Calculated properties

According to HSE06, a Ga–C defect pair (Ga_{Al}–C_{Al}) in α-alumina (space group R-3c) (charge 0, spin 1/2, about C1 symmetry, nucleus: O with 4 Al at 1.84 to 1.97 Å, 2.57 Å from the atom with the most spin) (remark: this charge is never the stable one) has a ¹⁷O isotropic hyperfine coupling constant of -6.51 MHz, an electron–nuclear dipolar coupling constant T for ¹⁷O (A∥ = A_iso + 2T) of -2.71 MHz, an oxygen-17 quadrupole coupling constant (QCC) of 2.61 MHz, a nuclear quadrupole coupling asymmetry η of 0.50, an integrated spin magnetization in the atom's Voronoi volume of 0.017 electrons and a s-orbital spin population in the atom's PAW sphere of 0.001 electrons. At the HSE06 level, Rh on Hf's site in HfZrO4 (space group Pc) (polar orthorhombic phase, Hf and Zr in alternate (001) planes, charge -2, spin 1/2, about C1 symmetry, nucleus: O with 2 Zr at 1.96 to 2.05 Å and 1 Rh at 2.26 Å, 2.26 Å from the atom with the most spin) shows a ¹⁷O isotropic hyperfine coupling constant of -64.8 MHz, an electron–nuclear dipolar coupling constant T for ¹⁷O (A∥ = A_iso + 2T) of -13.8 MHz, an oxygen-17 quadrupole coupling constant (QCC) of -1.65 MHz, a nuclear quadrupole coupling asymmetry η of 0.75, an integrated spin magnetization in the atom's Voronoi volume of 0.086 electrons and a s-orbital spin population in the atom's PAW sphere of 0.008 electrons. According to PBEsol on HSE06 geometries, a Si atom occupying an Y lattice site (Si_{Y}) in cubic yttrium oxide (charge +2, spin 1/2, on the Y site with 6 O at a mean 2.28 Å, about C1 symmetry, nucleus: O with 1 Si at 1.68 Å and 3 Y at 2.53 to 2.79 Å, 2.92 Å from the atom with the most spin) has a ¹⁷O isotropic hyperfine coupling constant of -1.54 MHz, an electron–nuclear dipolar coupling constant T for ¹⁷O (A∥ = A_iso + 2T) of -7.79 MHz, an oxygen-17 quadrupole coupling constant (QCC) of -3.59 MHz and an integrated spin magnetization in the atom's Voronoi volume of 0.048 electrons. According to DD-PBE0 on HSE06 geometries, a F–As defect pair (F_{O}–As_{Ge}) in rutile germanium dioxide (space group P42/mnm) (charge +1, spin 1/2, about Cs symmetry, nucleus: O with 2 Ge at 1.86 to 1.93 Å and 1 As at 1.90 Å, 1.9 Å from the atom with the most spin) (remark: this charge is never the stable one) has a ¹⁷O isotropic hyperfine coupling constant of -95.0 MHz, an electron–nuclear dipolar coupling constant T for ¹⁷O (A∥ = A_iso + 2T) of -19.8 MHz, an oxygen-17 quadrupole coupling constant (QCC) of 8.43 MHz and an integrated spin magnetization in the atom's Voronoi volume of 0.118 electrons.